mBJ predicts that ordered Sc₀.₅Ga₀.₅N (space group R3̄m, No. 166) has an electron effective mass of 0.62 m_e.

DFT-LDA gives ordered W₀.₇₅Mo₀.₂₅SeTe₀.₇₅S₀.₂₅ (space group Pm, No. 6) (shear strain of +3.38% between the [100] and [010] directions) (remark: doubtful) an electron effective mass of 0.44 m_e.

revPBE gives matlockite PbFCl (2 GPa) an electron effective mass of 0.41 m_e.

revPBE+D3(BJ) predicts that ordered CuGa₀.₅Al₀.₅O₂ (space group P3̄m1, No. 164) (uniaxial [0001] strain of +1%) has an electron effective mass of 0.53 m_e.